Q: What does RPBE ΔSCF on r²SCAN+rVV10 geometries give for a C atom (in CH3; bonded to 3 H, and to 3 W of the surface) of the adsorbed product of the step AlMe2(OiPr) → AlMe(OiPr)* + Me* on bare W(110) (coverage 0.88 per nm²) (remark: not checked against measurements; the product may have lower forms)?
A: The C 1s core-level shift vs. C bonded to 3 H and Al in gaseous AlMe2(OiPr) (adsorbate-free surface work function added) is -0.34 eV.

Task: estimate the r²SCAN+rVV10 result for Hf0.25Zr0.75O2:Y (Pca2₁, 12.5% cation-site substitution, 3.12% of O sites vacant for charge balance) (zero external stress, single Zr21Hf7Y4O62 SQS cell, concerted ferroelectric switching via tetragonal geometry) (remark: not checked against measurements; a more distorted form of the stress-free polar phase is lower).
Answer: barrier height for polarization switching 19.9 meV per formula unit, total energy change on polarization reversal with the dopant configuration frozen -8.2 meV per formula unit and half the switched polarization along c 38.8 μC/cm²

Q: What does PBEsol on HSE06 geometries give for a Pd atom occupying a Zn lattice site in B4 zinc oxide (charge +2, spin 1, about C3v symmetry, nucleus: Pd with 5 O at 1.99 to 2.01 Å, part of the defect and with the most spin) (remark: transition-metal guests' couplings missed their lab check; the orbital term is left out, and may be large)?
A: The b(¹⁰⁵Pd) [A∥ = a + 2b] is 26.3 MHz.

Q: What does rev-vdW-DF2 give for an ordered monolayer of the alcohol C10H5F17O (R-OH → RO* + H*, R = 1H,1H,2H,2H-perfluorodecyl, H* on a surface anion) on bare tetragonal SrTiO3(001), SrO-ended (surface density 2.2 molecules per nm², 2 in each cell)?
A: The total number of gauche linkages in the tails is 1 per cell, the average number of bonds formed with the substrate is 3 per molecule, the mean d(O_mol–Sr_surf) is 2.57 Å and the mean d(F_mol–Sr_surf) is 2.93 Å.

Q: What does r²SCAN with HSE06 band edges give for a Ba atom occupying an Al lattice site in Ga3AlP4 (space group P-43m) (ordered alloy, at the chemical-potential limit that minimizes the defect formation energy, μ_Ba = -2.41 eV and μ_Al = -1.19 eV referenced to the elements) (remark: not converged with the cell's size; not checked against measurements)?
A: The defect formation energy at the valence band maximum (q = +1) is 3.90 eV, the defect formation energy at the valence band maximum (q = 0) is 4.27 eV, the defect formation energy at the valence band maximum (q = -1) is 5.29 eV and the energy of defect formation with the Fermi level at the gap centre is 4.14 eV.

Task: estimate the LAK on r²SCAN geometries result for an O atom (bonded to 4 Zn; 3.29 Å from the defect) at interstitial H (charge +1; as a hydroxyl; nearest metals Zn at 2.3 Å, Zn at 2.3 Å, Zn at 2.6 Å, Zn at 2.6 Å and Zn at 2.7 Å) in a-InZnO (In:Zn = 1:5) (remark: such values missed their lab check; a learned potential made the glass).
Answer: ¹⁷O quadrupole coupling constant (C_Q) 3.96 MHz

Q: What does LAK on r²SCAN geometries give for an O atom (bonded to 2 In and 1 Zn; 3.02 Å from the defect) at an O vacancy holding two H (charge +2; as one H on metal and a hydroxyl; the missing O was bonded to 2 In, 1 Ga and 1 Zn; nearest metals In at 2.2 Å, Zn at 2.2 Å, In at 2.3 Å, Ga at 2.3 Å and In at 3.4 Å) in a-InGaZnO (In:Ga:Zn = 5:1:3) (remark: such values missed their lab check; a learned potential made the glass)?
A: The ¹⁷O quadrupole coupling constant (C_Q) is 4.57 MHz.

Task: estimate the LAK on r²SCAN geometries result for an O atom (bonded to 3 Ga; 2.08 Å from the defect) at an O vacancy (charge +2; the missing O was bonded to 3 Ga; nearest metals Ga at 2.4 Å, Ga at 2.7 Å, Ga at 2.8 Å, Ga at 3.0 Å and Ga at 3.0 Å) in amorphous Ga2O3 (remark: such values missed their lab check; a learned potential made the glass).
Answer: ¹⁷O quadrupole coupling constant (C_Q) 5.79 MHz

Task: estimate the transition-state theory on r²SCAN+rVV10 result for the reaction Nb-O + H2S → Nb-SH + H-O of one molecule with one Nb-O bond in amorphous Nb2O5 (at one 2.01 Å bond picked as typical, with the attacked Nb bonded to 5 O, and the leaving O to 2 Nb at an angle of 141° to the bond) (remark: not checked against measurements; a learned potential made the glass; other bonds change too; the search is unsure in glasses with a metal; the attacked bond doesn't fully break; no tunnelling or back reaction).
Answer: log10 per-bond rate (s⁻¹, equilibrated with 1 bar of gas, 400 °C) -2.9 and log10 per-bond rate (s⁻¹, equilibrated with 1 bar of gas, 900 °C) 0.5

Task: estimate the RPBE ΔSCF on r²SCAN+rVV10 geometries result for a C atom (bonded to 3 H and N; C-N 1.45 Å; one of 4 alike) of intact adsorbed ZrCp(NMe2)3 on Ir(111), with a quarter layer of O in fcc hollows (2×2) (coverage 0.98 per nm²) (remark: not checked against measurements; the hole is probably overscreened in this small cell; a charge-transfer final state, so the main line may lie higher).
Answer: C 1s BE shift (adsorbate-free surface WF added, ref. C bonded to 3 H and N in ZrCp(NMe2)3 gas) 0.18 eV

Q: What does RPBE on rescaled r²SCAN geometries give for interstitial F in W2C (space group P-31m) (most stable site, F next to 8 C and 6 W, F taken from F2 gas) (remark: not checked against measurements)?
A: The E_sol (no ZPE) is 0.68 eV and the E_sol incl. r2SCAN ZPE is 0.69 eV.

Q: What does r2SCAN give for an O atom (bonded to 3 Ga; 2.18 Å from the defect) at an O vacancy holding one H (charge +1; as H on metal; the missing O was bonded to 3 Ga; nearest metals Ga at 1.6 Å, Ga at 1.9 Å, Ga at 2.3 Å, Ga at 3.2 Å and Ga at 3.6 Å) in a-GaZnO (Ga:Zn = 5:1) (remark: not checked against measurements; a learned potential made the glass; includes a lasting rearrangement of the glass; without the cell's charged background, about 0.2 eV higher per unit of positive charge; with the core hole its sign may differ)?
A: The initial-state oxygen 1s core-electron binding energy minus its mean value in the film without defects is 0.27 eV and the O 1s binding energy shift without final-state effects, relative to the same atom in the absence of the defect is 0.39 eV.

Q: What does LAK with a full core hole on r²SCAN geometries give for an O atom (neighbours Ga at 1.84 Å (which has 5 O), Ga at 1.88 Å (4 O), Zn at 1.96 Å (4 O)) in a-GaZnO (Ga:Zn = 2:1) (defect-free, melt-quenched sample 7, broadened by 1 eV, energy scale aligned to the experimental peak of ZnO) (remark: not checked against measurements; a learned potential made the glass)?
A: The σ_peak (O K-edge absorption, 1st of 3 peaks) is 1.03 Mb, the oxygen K-edge photoabsorption cross section at peak 2 of 3 is 0.94 Mb and the peak absorption cross section σ_peak at the oxygen K edge (3rd peak out of 3) is 0.37 Mb.

Q: What does r2SCAN give for an In atom (bonded to 6 O; 3.71 Å from the defect) at interstitial H (charge -1; as H on metal; nearest metals In at 1.7 Å, Ga at 2.6 Å, In at 2.8 Å, In at 3.0 Å and In at 3.4 Å) in a-InGaO (In:Ga = 2:1) (remark: such values missed their lab check, which had only other elements; a learned potential made the glass; usually not the lowest form at this charge; includes a lasting rearrangement of the glass)?
A: The nuclear quadrupole interaction constant C_Q(¹¹⁵In) is -163 MHz and the asymmetry parameter of the nuclear quadrupole interaction is 0.61.

Task: estimate the r²SCAN+rVV10 result for aminated m-HfO2(001) (3.8 bridging NH2, 3.8 bridging OH per nm²) with adsorbed C2H6 (associative (non-dissociative) adsorption at 0.95 nm⁻²) (remark: the surface is metastable, as it has a lower form).
Answer: shortest nonbonded H···Hf distance between adsorbate H and surface Hf 3.05 Å, largest change in C–H bond distance upon adsorption 0.004 Å and largest change in C-C bond length on adsorption 0.000 Å

Task: estimate the ωB97M-V/SMD//B3LYP-D4 result for the wet-etch step in which HF in water breaks the Sc-O bond of the Sc2O3 cluster model Sc(OH)F(H2O)-OSc(OH)2(H2O) (3 additional explicit water molecules, 1 M etchant, pathway in which the metal first binds the incoming group) (remark: this method missed its lab check; includes the metal's uptake of water; the metal may hold too few waters; forms with a further bridge, which can be much lower, were left out).
Answer: free energy of the pre-reaction complex with respect to the isolated reactants at 25 °C -96.6 kJ mol⁻¹, Gibbs free energy of the first transition state (Sc-F bond formation) relative to the separated reactants at 25 °C -78.3 kJ mol⁻¹, relative free energy of the pre-cleavage intermediate carrying a new non-aqua ligand on the metal (25 °C, sum of isolated reactants set to zero) -140.0 kJ mol⁻¹, ΔG_TS2 relative to the free reactants (Sc-O breaking, T = 25 °C) -89.6 kJ mol⁻¹ and Gibbs free energy of the product complex relative to the separated reactants at 25 °C -105.8 kJ mol⁻¹

Task: estimate the DD-r²SCAN + one-dimensional multiphonon theory with HSE06 coupling result for vanadium (V, which isn't a vacancy) on B's site in BN (space group F-43m) (net spin 0 μB at charge +2 and 1 μB at charge +1) (remark: depends on where the coupling is taken; such values missed their lab check badly, and real capture can be far faster).
Answer: direct multiphonon hole capture cross-section at room temperature, charge state +1 2.6e-23 cm²

Task: estimate the HSE06 result for a N atom occupying an O lattice site adjacent to an Y atom occupying a Ge lattice site in alpha-quartz germanium dioxide (space group P3_121) (charge +1, spin 1/2, about C1 symmetry, nucleus: Ge with 3 O at 1.73 to 1.79 Å and 1 N at 1.89 Å, part of the defect, 1.89 Å from the atom with the most spin) (remark: a lower, rearranged state exists; the isotropic part lacks core polarization).
Answer: ⁷³Ge principal hyperfine coupling constant of smallest magnitude 18.1 MHz, intermediate-magnitude principal value of the ⁷³Ge hyperfine tensor 18.8 MHz and germanium-73 hyperfine interaction along the principal axis of strongest coupling 20.1 MHz

Task: estimate the LDA on r²SCAN+rVV10 geometries result for a shorted MIM capacitor with a wurtzite AlN(0001) dielectric and Pt(111) electrodes (8 cation planes thick, fcc Pt strained to fit the film, abrupt single-domain model, with 2/3 N added for each outermost cation at its top interface, at the top electrode) (remark: the same calculation in r2SCAN+rVV10 missed its lab check; an electrode reconstructed; includes any change in the interface's bonding).
Answer: Φn(P away from electrode) − Φn(P toward electrode) 0.48 eV

Q: What does PBEsol ΔSCF on r²SCAN+rVV10 geometries give for an N atom (in C8H20N3W; bonded to 2 H and W) of the adsorbed product of the step N-W(NtBu)2(NMe2)* + NH3 → N-W(NtBu)2(NH2)* + HNMe2 (earlier: W(NtBu)2(NMe2)2 binds at N-H and loses NMe2 as HNMe2) on (0001) surface of β-Si3N4 with NH2 and NH coverages of 6.0 and 6.0 nm⁻² (θ = 0.67 nm⁻²) (remark: not checked against measurements; the product may have lower forms)?
A: The N 1s binding energy shift relative to N bonded to 3 H in gas-phase NH3 is -2.91 eV.

Q: What does r2SCAN give for a free-standing 1.69 nm diameter [100] nanowire of RhSi (space group P213) (82 atoms per repeat, as Rh41Si41, 300 K, current along the wire) (remark: not checked against measurements; partly reconstructed from the ideal cut)?
A: The ballistic quantum conductance at ΔEF = -0.2 eV is 3.83 G₀, the ballistic quantum conductance at ΔEF = -0.1 eV is 3.06 G₀, the ballistic quantum conductance at ΔEF = +0.1 eV is 2.62 G₀ and the ballistic quantum conductance at ΔEF = +0.2 eV is 3.02 G₀.

Q: What does finite-field PBEsol give for those unreacted O-H bonds that were held in place (1 per cell) around the step O-MoOCl3* + H2O → O-MoOCl2(OH)* + HCl (earlier: MoOCl4 binds at O-H and loses Cl as HCl) on OH-terminated α-cristobalite SiO2(101) with 4.9 single Si-OH groups per nm² (cell area 1.6 nm²) (remark: not checked against measurements; the product may have lower forms; each bond is taken as a local mode)?
A: The post-reaction IR intensity summed over their stretching modes, with the field perpendicular to the surface is 3 km/mol.

Task: estimate the ωB97M-V/SMD//B3LYP-D4 result for the aqueous cleavage of the B-O bond of BF2-OSi(OH)3 (a cluster model of borosilicate glass) by F⁻ with NH4⁺ (1 M pre-complexed etchant, +3 explicit H2O, associative route) (remark: this method missed its lab check; no saddle was found, so a constrained structure stands in for it; in ωB97M-V/SMD it lies below a neighboring minimum, so is no barrier from that side).
Answer: Gibbs activation energy ΔG‡ of TS1 measured from the separate reactants (2 H transfers with formation of the B-O bond, 25 °C) 10.6 kJ mol⁻¹

Q: What does r2SCAN give for KTaO3 (space group Pm-3m) (cubic perovskite structure, in shear on (001) along [110], other stresses relaxed) (remark: past the first instability in r2SCAN)?
A: The strain along the plane normal under 28% shear is 1.1 %, the strain along the plane normal under 31.5% shear is 1.8 %, the strain along the plane normal under 35% shear is 2.9 %, the strain along the plane normal under 38.5% shear is 4.5 %, the strain along the plane normal under 42% shear is 6.6 % and the strain along the plane normal under 45.5% shear is 9.1 %.

Task: estimate the PBEsol on r²SCAN geometries result for V on W's site in amorphous W4N (mean over sites) (remark: not checked against measurements; a learned potential made the glass; some hops differ from the host atom's; sites were chosen for an easy hop of the host's atom).
Answer: binding energy to a neighboring W vacancy (positive = attractive) -0.13 eV and ΔQ relative to W self-diffusion (ΔEm − Eb, vacancy mechanism, Eb > 0 for attraction) 0.01 eV

Q: What does rev-vdW-DF2 on r²SCAN+rVV10 geometries give for the reaction La-O + CH3OH → La-OCH3 + H-O of one molecule with one La-O bond in amorphous LaAlO3 (at one 2.33 Å bond picked as typical, with the attacked La bonded to 7 O, and the leaving O to 1 Al and 2 La at angles of 98° and 131° to the bond) (remark: barely checked against measurements; a learned potential made the glass; other bonds change too; probably about 0.2 eV too low, to judge by coupled cluster on molecules; the search is unsure in glasses with a metal; the attacked bond doesn't fully break; a higher saddle may lie on the way)?
A: The energy barrier relative to the most stable pre-reaction complex at the bond is 0.90 eV.

Q: What does HSE06 give for H interstitial in amorphous In-W-Zn-O (In:W:Zn = 3:1:2) (155-atom model no. 5) (remark: a learned potential made the glass; not checked against measurements; the RPA puts such levels lower in energy)?
A: The (+1/-1) transition level below the conduction band minimum (most stable site for each charge state, hydride only for charge -1) is -0.30 eV and the trap depth below EC of the (+1/-1) level, with the energetically preferred site taken for each charge is 0.44 eV.

Task: estimate the r²SCAN+rVV10 result for Al/Nb co-doped tetragonal HfO2 (P42/nmc) with 6.25% Al and 6.25% Nb on the cation sites (lattice-matched to the polar phase's (001) plane under +2% biaxial strain, own minimum-energy orientation, cation disorder from a single Hf28Al2Nb2O64 SQS) (remark: this method missed its lab check; the tetragonal cell is distorted, and is tetragonal only on average).
Answer: energy relative to the monoclinic film 84.4 meV per formula unit

Q: What does r²SCAN ΔSCF give for an O atom (neighbours Ga at 1.90 Å (which has 4 O), Ga at 1.90 Å (3 O), Ga at 1.97 Å (5 O); 2.42 Å from the defect) at an O vacancy holding one H (charge -1; as H on metal; the missing O was bonded to 3 Ga; nearest metals Ga at 1.7 Å, Ga at 1.8 Å, Ga at 2.2 Å, In at 3.2 Å and Ga at 3.4 Å) in a-InGaO (In:Ga = 1:5) (remark: not checked against measurements; a learned potential made the glass; metals trap two of the electrons, and in HSE06 such forms are almost never as stable as charge +1; without the cell's charged background, about 0.2 eV higher per unit of positive charge)?
A: The O 1s core-level shift (CLS) from the mean O binding energy in the pristine film is 0.44 eV.

Q: What does r2SCAN give for Ar trapped at a vacancy of Zr in ZrSi2 (space group Cmcm) (Ar next to 10 Si)?
A: The shortest argon-silicon distance is 2.73 Å and the distance from Ar to the nearest ideal Zr lattice site (vacant) is 0.04 Å.

Task: estimate the rev-vdW-DF2 result for TaH3(NH3)Cp2 adsorbed on N-terminated ε-TaN(10-11) (remark: an adsorbate's ring lies on the surface, and has nearly left its metal; some starts fell apart, so it may be short-lived).
Answer: longest Ta-H bond length in the adsorbate 2.03 Å and Ta–N bond length in the adsorbate 2.30 Å

Task: estimate the rev-vdW-DF2 result for TiF4 on F-precovered (17.5 nm⁻²) Al-terminated γ-TiAl(110) (surface cell area 1.37 nm²) (remark: the surface itself rearranges; the layer rearranges into a lower form than its reference; an adsorbed state may be short-lived; the layer has a lower arrangement that the search missed; the search may have missed a lower arrangement of the layer; may include a further rebuilding of the surface).
Answer: Bader charge on the adsorbate (net) -0.01 e, ΔΦ (after minus before adsorption) 0.11 eV and top harmonic vibrational frequency of the adsorbed species 772 cm^-1